DFT results

[r2SCAN meta-GGA] Ga2SiN3 in Cm: computed band gap = 2.13 eV